{"compound": "wurtzite Ga0.75Sc0.25N with La on 16.7% of the cation sites", "system": "stress-free, one quasi-random Ga28Sc12La8N48 cell, uniform polarization reversal through the layered hexagonal structure", "method": "r2SCAN+rVV10", "remark": "this method missed its lab check; real films switch at far lower fields", "intrinsic coercive field from the path's steepest slope (forward) [MV/cm]": 19.9, "intrinsic coercive field from the path's steepest slope (backward) [MV/cm]": 22.2}
{"compound": "hydroxylated α-Al2O3(0001), with 15.3 bridging OH per nm²", "system": "band of the antisymmetric Mo-F stretch of F bonded to Mo (the lower in wavenumber of 2 such; 2 modes per cell) at the reacting site after the step O-MoF5* + H2O → O-MoF4(OH)* + HF (earlier: MoF6 binds at O-H and loses F as HF), 1.4 nm² cell", "method": "r2SCAN+rVV10", "remark": "such values missed their lab check in r2SCAN+rVV10; the product may have lower forms; less sure, as it couples to atoms that were held", "harmonic wavenumber of the band's lowest mode [cm-1]": 560, "harmonic wavenumber of the band's highest mode [cm-1]": 578, "harmonic wavenumber (as seen by a field normal to the surface) [cm-1]": 578, "harmonic wavenumber (as seen by a field parallel to the surface) [cm-1]": 564}
{"compound": "amorphous InGaZnO4 (cooled at 3 K/ps)", "system": "Zn atom (bonded to 4 O at 1.88 to 2.23 Å), defect-free, quenched sample 8", "method": "HSE06 on r2SCAN geometries", "remark": "such values missed their lab check; a learned potential made the glass", "quadrupole coupling C_Q of ⁶⁷Zn [MHz]": 31.4}
{"compound": "gaseous Si(nBu)Cl", "system": "name: butylchlorosilicon", "method": "ωB97M-V//ωB97X-D3(BJ)", "remark": "not checked against measurements", "adiabatic ionization energy [eV]": 7.98}
{"compound": "amorphous Ga2O3", "system": "O atom (bonded to 3 Ga; 3.88 Å from the defect) at interstitial H (charge -1; as H on metal; nearest metals Ga at 1.6 Å, Ga at 2.2 Å, Ga at 2.5 Å, Ga at 2.6 Å and Ga at 3.2 Å)", "method": "HSE06 on r2SCAN geometries", "remark": "such values missed their lab check; a learned potential made the glass; usually not the lowest form at this charge; includes a lasting rearrangement of the glass", "quadrupole coupling C_Q of ¹⁷O [MHz]": 6.44}
{"compound": "pair of neutral Br and Re atoms in vacuum", "system": "lowest electronic state found, classical scattering, repulsive part of the potential, vs. center-of-mass energy", "method": "scalar-relativistic MP2", "remark": "not checked against measurements", "momentum-transfer cross section (at 100 eV) [Å²]": 4.89, "momentum-transfer cross section (at 300 eV) [Å²]": 3.17, "momentum-transfer cross section (at 1000 eV) [Å²]": 1.78, "momentum-transfer cross section (at 3000 eV) [Å²]": 0.989}
{"compound": "Cl-terminated Ge(111) (one Cl per surface Ge atom)", "system": "etch step (*Ge)3GeCl + H2O(g) + H2O(g) → (*Ge)3Ge(OH) + HCl(g) + H2O(g) (H2O replacing Cl, with a second H2O as the proton's relay), cell area 1.25 nm²", "method": "transition-state theory on rev-vdW-DF2//r2SCAN+rVV10", "remark": "r2SCAN+rVV10 missed its lab check on barriers; a lower path may exist; the products lie above the transition state", "log10 of the rate constant of crossing the barrier in s⁻¹ (from the adsorbed state, 25 °C)": -1.9, "log10 of the rate constant of crossing the barrier in s⁻¹ (from the adsorbed state, 250 °C)": 2.7, "log10 of the rate constant of crossing the barrier in s⁻¹ (from the adsorbed state, 600 °C)": 5.0}
{"compound": "Si(NHSiH3)3-NH2 (silicon nitride cluster model) + NH2O⁻ in water at the first intermediate of Si-N cleavage", "system": "3 further explicit waters, etchant at 1 mol/L, associative path; at this point: adduct", "method": "ωB97M-V/SMD//B3LYP-D4", "Si-N Wiberg bond order (bond to the leaving group)": 0.59, "intrinsic atomic orbital charge on the central Si [e]": 1.68, "intrinsic atomic orbital charge on the leaving N [e]": -0.98, "Si-O Wiberg bond order (new bond)": 0.48}